{"formula": "Ge2SeS", "sg": "Pmc21", "xc": "r2SCAN+D4", "shear elastic modulus [GPa]": 21, "tensile modulus [GPa]": 50}
{"formula": "MgVO2", "sg": "P4mm", "xc": "r2SCAN+U", "magnetic moment per atom [μB per atom]": 0.00}
{"formula": "Os8Ga4Sn3Ge6", "sg": "C2/c", "case": "temperature: 300", "xc": "r2SCAN meta-GGA", "κ_L along c at 300 K (r2SCAN-BTE) [W m-1 K-1]": 0.85}
{"formula": "Be2Mn2Al3Rh5Se16 (001)", "sg": "P2/m", "xc": "r2SCAN meta-GGA", "remark": "may be polar", "surface formation energy [J/m^2]": 0.71}
{"formula": "Mg2MnTi3O8", "sg": "R-3m", "xc": "r2SCAN meta-GGA", "ρ_calc [g/cm3]": 4.03, "E_compound − E_competing phases [meV/atom]": 67, "atomization energy per atom [eV atom⁻¹]": 6.07, "N(E_F) [per eV per atom]": 0.21}
{"formula": "Ba4Pb3Ti4Nb4O24 (01-12)", "sg": "P-3m1", "xc": "r2SCAN meta-GGA", "electron work function [eV]": 3.41}
{"formula": "Cs5SnP3", "sg": "P21/c", "xc": "r2SCAN meta-GGA", "κ_lat along the a axis at 300 K from the phonon Boltzmann equation in r2SCAN [W m-1 K-1]": 0.29, "lattice thermal conductivity along the b axis at 300 K (BTE, r2SCAN) [W m-1 K-1]": 0.28, "κ_L along c at 300 K (r2SCAN-BTE) [W m-1 K-1]": 0.28, "MFP below which phonons contribute 50% of κ_lat at 300 K (r²SCAN, BTE) [nm]": 9.6, "average lattice thermal conductivity κ_L at 300 K without isotope scattering (Boltzmann transport equation, r2SCAN) [W m-1 K-1]": 0.28, "Γ_4ph/Γ_total of heat-carrying phonons at 300 K (r2SCAN, BTE) [%]": 13.0}
{"formula": "Gd7Mo7O30", "sg": "R-3", "xc": "r2SCAN+U", "calculated direct gap E_g^dir [eV]": 1.13}
{"formula": "ordered MgTe0.5S0.5", "sg": "P63/mmc", "xc": "r2SCAN+rVV10 with independent particles and HSE06's gap, where absorption reaches 1 per μm", "remark": "by direct transitions alone, 1.63 eV above the indirect gap", "photon energy at which the absorption coefficient reaches 1 μm⁻¹ [eV]": 3.03}
{"formula": "Zn2NI", "sg": "Pbca", "xc": "r2SCAN+rVV10", "shear elastic modulus [GPa]": 24, "tensile modulus [GPa]": 65}
{"formula": "BaCa2MgCd5AsP5", "sg": "Cm", "xc": "r2SCAN meta-GGA", "volume per atom [A^3/atom]": 23.7}
{"formula": "Sr8Ga2O", "sg": "C2/m", "xc": "r2SCAN+rVV10", "remark": "the magnetic order is undecided", "magnetic moment per atom [μB per atom]": 0.01}
{"formula": "thoreaulite (SnTa2O6)", "xc": "r2SCAN meta-GGA", "bulk modulus K [GPa]": 125}
{"formula": "Ni2O3", "sg": "R-3c", "xc": "r2SCAN meta-GGA", "ΔH_f [eV atom⁻¹]": -1.07, "experimental value": "Ni2O3 (phase not stated): formation enthalpy = -489.5 kJ/mol"}
{"formula": "ZrTi2O6", "sg": "P1", "xc": "r2SCAN+rVV10", "ρ_calc [g/cm3]": 4.84, "E_compound − E_competing phases [meV/atom]": 32, "atomization energy per atom [eV atom⁻¹]": 7.15, "experimental value": "ZrTi2O6 (srilankite, Pbcn): density = 4.77 g/cm³"}
{"formula": "Cd3Se2S", "sg": "Cc", "xc": "AMSET without the carriers' screening of phonons (r2SCAN's bands fitted to HSE06's, with spin-orbit coupling)", "hole mobility at 600 K (AMSET) [cm2/V·s]": 10, "AMSET-calculated p-type power factor maximized over carrier concentration at 600 K [μW/(cm K²)]": 8.4, "p-type Seebeck coefficient S (10¹⁹ cm⁻³, 600 K, AMSET) [μV K⁻¹]": 424, "peak p-type ZT at 600 K with an assumed lattice thermal conductivity": 0.38, "second-best-axis μ_p at 600 K computed with AMSET [cm2/V·s]": 9, "polar optical phonon scattering rate of holes in the pure crystal at 600 K [per ps]": 190.9}
{"formula": "LaRhC", "sg": "P42/mmc", "xc": "r2SCAN meta-GGA", "ρ_calc [g/cm3]": 7.41, "E_compound − E_competing phases [meV/atom]": 126, "atomization energy per atom [eV atom⁻¹]": 6.11, "N(E_F) [per eV per atom]": 0.41}
{"formula": "Ba2InO3F", "sg": "P4/nmm", "xc": "HSE06 hybrid DFT", "magnetic moment per atom [μB per atom]": 0.00}
{"formula": "Nb3V2O6", "sg": "P63/mcm", "xc": "Meep, on r2SCAN+U", "wire-grid PER at 365 nm [dB]": 24.3, "transmission of the wire grid at 365 nm [%]": 67}
{"formula": "Ba2Sr4PbFe4O10Cl6", "sg": "P4/mmm", "xc": "r2SCAN+U", "bulk modulus K [GPa]": 51}
{"formula": "HfBeB", "sg": "P-6m2", "xc": "r2SCAN+rVV10", "ρ_calc [g/cm3]": 9.82, "E_compound − E_competing phases [meV/atom]": 9, "atomization energy per atom [eV atom⁻¹]": 6.29, "N(E_F) [per eV per atom]": 0.30}
{"formula": "CsZnAl2As3", "sg": "P42/mmc", "xc": "HSE06 hybrid DFT", "calculated E_gap [eV]": 1.00}
{"formula": "CoSn-type FeSn", "xc": "r2SCAN meta-GGA", "ΔH_f [eV atom⁻¹]": 0.07}
{"formula": "HfTaO3N", "sg": "Amm2", "xc": "r2SCAN meta-GGA", "magnetic moment per atom [μB per atom]": 0.00}